Task: estimate the r2SCAN result for Co₆Ge₂Si in Amm2, orthorhombic.
Answer: net magnetic moment μ 0.00 μB per atom

Task: estimate the r2SCAN result for Mg₂₃La₆As in Fm-3m, cubic.
Answer: Im ε_inter at ħω = 3 eV 10 and Im ε_inter at ħω = 5 eV 3.3

Task: estimate the r2SCAN result for Sc₃C₂Sb in P6₃/mmc, hexagonal.
Answer: bulk modulus (K) 96.1 GPa

Task: estimate the r2SCAN+rVV10 result for C₁₁H₁₅N₃O₃ in P-1, triclinic.
Answer: average Bader charge of C 0.52 e, average Bader charge of H 0.13 e, average Bader charge of O -1.25 e and average Bader charge of N -1.32 e

Q: What does r2SCAN give for MoGaO₄F in P4/nmm, tetragonal?
A: The electron effective mass m* is 1.70 m_e.

Q: What does r2SCAN give for Au₄La₃Ge₂ in C2/m, monoclinic?
A: The lanthanum 5d density of states at the Fermi energy per eV per lanthanum atom is 0.35, the lanthanum 4f density of states at the Fermi energy per eV per lanthanum atom is 0.054, the gold 5d density of states at the Fermi energy per eV per gold atom is 0.030, the germanium 4s density of states at the Fermi energy per eV per germanium atom is 0.010 and the germanium 4p density of states at the Fermi energy per eV per germanium atom is 0.17.

Q: What does r2SCAN+rVV10 give for MoTeS in P6₃mc, hexagonal?
A: The n(S 3p) per atom summed over filled states is 4.4 and the occupied S 3p band center relative to the valence band maximum is -3.94 eV.

Q: What does r2SCAN+rVV10 give for Sr5GeSb2 in Pnma?
A: The shear elastic modulus is 21.2 GPa, the elastic modulus is 51.5 GPa, the Poisson's ratio ν is 0.22, the volumetric mass density is 4.41 g/cm3, the bulk modulus (K) is 28.8 GPa and the elastic anisotropy (universal index) is 0.44.